Within ωB97X-D3(BJ), the gas-phase protolysis SiH2(N(CH3)2)(NH2) + NH3 → SiH(N(CH3)2)(NH2)2 + H2 is found to have a new Si–N bond length in the first product of 1.72 Å, a MBO(Si–N) for the new bond in the first product of 1.21, a first product's Hirshfeld charge on silicon of 0.42 e, a r(H-H) for the newly formed bond in product 2 of 0.76 Å and a MBO(H–H) for the new bond in product 2 of 1.00.
the third intermediate in the aqueous cleavage of the Si-N bond of Si(NHSiH3)2(NH2)-NHSiH3 (a cluster model of silicon nitride) by F⁻ with NH4⁺ (3 further explicit waters, etchant at 1 mol/L, its parts already together, associative path; at this point: adduct) was studied in B3LYP-D4/C-PCM, where its Si–N(leaving group) distance equals 2.022 Å, its internuclear separation R(Si–F) of the new bond equals 1.741 Å and its angle between the newly formed bond and the leaving-group bond equals 179 degrees.
the first intermediate in the aqueous cleavage of the Si-N bond of Si(NHSiH3)F2-NHSiH3 (a cluster model of silicon nitride) by two HF (3 further explicit waters, etchant at 1 mol/L, its parts already together, associative path; at this point: adduct) was studied in B3LYP-D4/C-PCM, where its Si–N(leaving group) distance equals 1.766 Å.
the first transition state in the aqueous cleavage of the Si-N bond of Si(NH2)3-NH2 (a cluster model of silicon nitride) by HF (4 further explicit waters, etchant at 1 mol/L, associative path; at this point: Si-F forms) was studied in B3LYP-D4/C-PCM, where its Si–N(leaving group) distance equals 1.864 Å, its magnitude of the unstable-mode frequency equals 151 cm⁻¹, its incipient Si–F bond length equals 2.293 Å and its entering group–reaction centre–leaving group angle equals 76 degrees.
the second reaction intermediate for Si–N bond cleavage by HF in the silicon nitride cluster model Si(NH2)2(OH)-NHSiH3 in aqueous solution (1 further explicit water, etchant at 1 mol/L, associative path; at this point: adduct) was studied in B3LYP-D4/C-PCM, where its Si–N(leaving group) distance equals 2.030 Å, its internuclear separation R(Si–F) of the new bond equals 1.663 Å and its angle between the newly formed bond and the leaving-group bond equals 86 degrees.
the third transition state in the aqueous cleavage of the Si-N bond of Si(NH2)F2-N(SiH3)2 (a cluster model of silicon nitride) by F⁻ with NH4⁺ (3 further explicit waters, etchant at 1 mol/L, its parts already together, associative path; at this point: Si-O forms and H transfer) was studied in B3LYP-D4/C-PCM, where its Si–N(leaving group) distance equals 1.730 Å, its magnitude of the unstable-mode frequency equals 77 cm⁻¹, its incipient Si–O bond length equals 2.958 Å and its entering group–reaction centre–leaving group angle equals 174 degrees.
the gas-phase addition MoOCl4 + SiH3N(CH3)2 → Mo(N(CH3)2)(SiH3O)Cl4 was studied in ωB97X-V, where its d(Si–N) of the broken bond in the product equals 4.14 Å, its Mayer bond order (MBO) of the cleaved Si–N bond in the product equals 0.00, its new Mo–N bond length in the product equals 1.91 Å, its MBO of the newly formed Mo–N bond in the product equals 1.19, its new Si–O bond length in the product equals 1.69 Å and its MBO of the newly formed Si–O bond in the product equals 0.86.
the second TS of Si-N bond scission by the HF2⁻ ion in aqueous solution (Si(OH)3-NH2 cluster model of silicon nitride) (4 further explicit waters, etchant at 1 mol/L, associative path; at this point: Si-N breaks) was studied in B3LYP-D4/C-PCM, where its Si–N(leaving group) distance equals 2.393 Å and its magnitude of the unstable-mode frequency equals 170 cm⁻¹.